* MnP-type NiSi with P substituted on Si sites at the (111) twin boundary, 1 solute atom per 1.14 nm²: DFT (PBEsol) (remark: not checked against measurements) energy of the solute at its most stable segregation site minus that on a substitutional site in bulk NiSi -0.38 eV